Calculated properties

PBEsol on r2SCAN+rVV10 geometries gives perovskite SrTiO$_{3}$:La,Sc (4 La_Sr + 4 Sc_Ti per 8 f.u.) (one SQS supercell relaxed to zero stress, P1 symmetry, pseudocubic a ≤ b ≤ c) (remark: not checked against measurements) a mean Born effective charge of O along a of -2.83 e, a mean Born effective charge of O along b of -2.84 e and a mean Born effective charge of O along c of -2.91 e. PBEsol on r2SCAN+rVV10 geometries gives a (001) superlattice of rock-salt MgO and BeO (2 and 1 cation planes in turn, stress-free, space group Cc, pseudocubic axes a ≤ b) (remark: not checked against measurements; the rock-salt cell is probably only metastable; functionals give different forms of the rock-salt cell; functionals give different space groups) a mean Born effective charge of O along a of -1.88 e, a mean Born effective charge of O along b of -1.95 e and a mean Born effective charge of O along c of -1.95 e. PBEsol on r2SCAN+rVV10 geometries gives anatase TiO$_{2}$:Hf (4 Hf_Ti per 8 f.u.) (one special quasirandom structure, stress-free, space group P21, axes of the ideal anatase cell ordered a ≤ b) (remark: not checked against measurements) a mean Born effective charge of O along a of -2.91 e, a mean Born effective charge of O along b of -2.91 e and a mean Born effective charge of O along c of -2.61 e. PBEsol on r2SCAN+rVV10 geometries gives rutile TiO2 with 1 Al for Ti and 1 F for O in 8 formula units (lowest arrangement found, (110) film at +2% biaxial strain, space group P1, the ideal rutile cell's axes a ≤ b) (remark: not checked against measurements) a mean Born effective charge of O along a of -2.76 e, a mean Born effective charge of O along b of -2.77 e, a mean Born effective charge of O along c of -3.24 e, a mean Born effective charge of F along a of -1.59 e, a mean Born effective charge of F along b of -1.59 e and a mean Born effective charge of F along c of -1.68 e.